First-principles data

formula; symmetry; functional; density of electronic states g(E) within roughly 0.2 eV on either side of the Fermi level [states/eV per atom]
Sr2IrN2; I4/mmm; HSEsol; 0.562